First-principles data

Compound; System; Method; Remark; Result
amorphous Sb22Ge7Te71; -; r²SCAN with HSE06's shift; "a learned potential made the glass; this method failed a lab check: Tauc gap, between like materials"; calculated Tauc optical gap 0.623 eV
a-BSiON (18.5 at.% B, 18.5 at.% Si, 59.9 at.% O and 3.2 at.% N); -; r²SCAN+rVV10; a learned potential made the glass; "harmonic phonon specific heat at 500 K 1.07 kJ/(kg K); harmonic phonon specific heat at 600 K 1.16 kJ/(kg K)"
amorphous tantalum titanium lanthanum niobium oxide (Ta₀.₅Ti₀.₂₄La₀.₁₅Nb₀.₁₁O₂.₂₃); -; r²SCAN+rVV10; a learned potential made the glass; "optical dielectric constant 4.52; ε_static 24.1"
amorphous B34Y30Si19Al17 oxynitride with 5% N; -; r²SCAN+rVV10; a learned potential made the glass; "longitudinal elastic wave speed 5.92 km s⁻¹; shear wave velocity 3.19 km s⁻¹"
amorphous Ge35Se35Te30; -; r2SCAN; a learned potential made the glass; static k value 15.421
amorphous Sn54Zn46 oxide; -; r²SCAN+rVV10; a learned potential made the glass; "harmonic phonon specific heat at 500 K 0.481 kJ/(kg K); harmonic phonon specific heat at 600 K 0.496 kJ/(kg K)"
amorphous hafnium zirconium yttrium oxide (Hf₀.₆₁Zr₀.₃₂Y₀.₀₇O₁.₉₆₅); -; r²SCAN+rVV10; a learned potential made the glass; mass density 7.99 g/cc
a-Te₂₆.₇O₆₁.₇Li₁₀Ti₁.₇; -; r²SCAN+rVV10; "a learned potential made the glass; this method failed its lab check; its conductivities tend to be low"; kAF (T = 600 K) 0.607 W m-1 K-1
a-Se-As-Sb-Ge (26 at.% As, 18 at.% Sb and 14 at.% Ge, balance Se); -; r²SCAN with HSE06's shift; a learned potential made the glass; n(1550 nm) 3.590
amorphous Ga95In5 oxide; -; r²SCAN+rVV10; "a learned potential made the glass; this method failed its lab check; its conductivities tend to be low"; "kAF (T = 100 K) 0.486 W m-1 K-1; kAF (T = 150 K) 0.652 W m-1 K-1; kAF (T = 200 K) 0.763 W m-1 K-1; kAF (T = 250 K) 0.839 W m-1 K-1; kAF (T = 400 K) 0.960 W m-1 K-1; kAF (T = 500 K) 0.998 W m-1 K-1"
amorphous Ge25In16Sb11Se48; -; r²SCAN+rVV10; "a learned potential made the glass; this method failed its lab check; its conductivities tend to be low"; kAF (T = 600 K) 0.200 W m-1 K-1
a-Hf₂Si₂N₂O₅; Ru substituting for Hf, mean over sites; HSE06; "this method missed its lab check in oxides; a learned potential made the glass"; "vertical charge transition level above the VBM, charge +1 to 0 1.71 eV; vertical charge transition level below the CBM, charge +1 to 0 2.69 eV; vertical charge transition level above the VBM, charge 0 to -1 2.78 eV; vertical charge transition level below the CBM, charge 0 to -1 1.61 eV; vertical charge transition level above the VBM, charge -1 to 0 0.91 eV; vertical charge transition level below the CBM, charge -1 to 0 3.47 eV"